DFT results

* Sn2Ag2Ca3As4 in #164, -0.5% biaxial strain in the (0001) plane: LDA density of states within about 0.4 eV of the Fermi level 0.152 states/eV per atom
* Pt4Ni3PdAu4Al4 in I4mm: r²SCAN density of states within about 0.4 eV of the Fermi level 0.335 states/eV per atom
* ordered NiZr0.625Ti0.375 in #139, +2.25% shear strain between [100] and [001]: r²SCAN density of states within about 0.4 eV of the Fermi level 1.061 states/eV per atom, energy relative to the unstrained cell 0.666 meV/atom, shear stress 0.627 GPa
* InSb4Se7 in P-3m1: rev-vdW-DF2 density of states within about 0.4 eV of the Fermi level 0.248 states/eV per atom
* Pt2Ni3TiAl6 in Amm2, +2.25% uniaxial strain along [100], other dimensions held: PBEsol (remark: doubtful: the average over energy may be far from the value at the Fermi level itself, and can even change the other way) density of states within about 0.4 eV of the Fermi level 0.479 states/eV per atom
* Mn5B2 in #15, +3% uniaxial strain along [010]: HSE12s (remark: doubtful: the result may owe much to the strain of another method's geometry) density of states within about 0.4 eV of the Fermi level 0.324 states/eV per atom, spin polarisation near the Fermi level -31.23 %, largest spin moment on one atom 3.432 μB
* Ti4ZnCd in Pmmn: HISS density of states within about 0.4 eV of the Fermi level 0.399 states/eV per atom
* TaSeS in #160, R3m order with 25% unlike pairs: rev-vdW-DF2 density of states within about 0.4 eV of the Fermi level 0.648 states/eV per atom, energy relative to the R3m order with 15% unlike pairs -7.300 meV/atom